Calculated properties

Within r²SCAN, ordered Zr$_{0.5}$Ti$_{0.5}$V$_{2}$ (space group #119) is found to have an ε$_{2}$^inter(0.5 eV) of 122, an ε$_{2}$^inter(0.75 eV) of 60, an ε$_{2}$^inter(1 eV) of 40, an ε$_{2}$^inter(1.25 eV) of 36, an ε$_{2}$^inter(1.5 eV) of 35 and an ε$_{2}$^inter(2 eV) of 34.

Within r²SCAN, CuNi5Se8 (space group F-43m) is found to have a free-carrier plasma frequency of 2.81 eV, a r.m.s. Fermi speed of 3.25 ×10⁵ m/s, a bulk resistivity × electron mean free path of 22.5 ×10⁻¹⁶ Ω m² and a spin polarization of the current of 59 %.

Pd$_{5}$Au$_{2}$Bi (space group #139) was studied in r²SCAN, where its bulk modulus B equals 155 GPa.

RhPtGa$_{3}$ (space group #71) was studied in r²SCAN, where its CIELAB lightness equals 80, its CIE 1976 a* coordinate equals 1, its b* value equals 4 and its C* (CIELAB color) equals 5.

Sn$_{2}$Si$_{2}$O$_{7}$ (space group #2) was studied in r²SCAN, where its elastic stiffness C24 equals -6.8 GPa, its elastic stiffness C25 equals -0.9 GPa, its elastic stiffness C26 equals 2.7 GPa, its elastic stiffness C34 equals -12.2 GPa, its elastic stiffness C35 equals 5.6 GPa and its elastic stiffness C36 equals -11.4 GPa.

Ba$_{2}$Au$_{3}$ZnGa$_{4}$ (space group #115) was studied in r²SCAN, where its absorption cross section per particle volume (C$_{abs}$/V) for a small sphere immersed in water, 400 to 700 nm equals 22 μm²/μm³ and its absorption cross section per particle volume (C$_{abs}$/V) for a small sphere immersed in water, 700 to 1350 nm equals 5.5 μm²/μm³.

Within r²SCAN, ZrMn$_{2}$Al$_{5}$ (space group #139) is found to have a magnetic moment of 0.70 μ_B/atom.

Within r²SCAN, Y2Rh2Ga (space group Immm) is found to have a ρλ along the worst axis of 33.2 ×10⁻¹⁶ Ω m².